Simulation summary

Task: estimate the r2SCAN molecular dynamics result for the recoil ejection of GeF from the surface of initially clean Ge(100)-p(2×2) (asymmetric dimers) with 12.5 F/nm² added (5.754 eV outward normal kick, whole GeF moiety, anchored by 2 Ge-Ge and 2 Ge-F back-bonds, Ge 1.73 Å below the highest atom, 1.28 nm² cell, 0 K, 1 trajectory).
Answer: peak restoring force F$_{max}$ on GeF 3.32 eV/Å, distance risen by the GeF when the restoring force peaks 0.61 Å, polar emission angle of GeF on clearing the surface 0 deg, lateral KE of the ejected GeF as it comes clear 0.00 eV, ro-vibrational KE of GeF upon detachment from the surface 0.00 eV and lattice kinetic energy as the departing GeF clears the slab 0.67 eV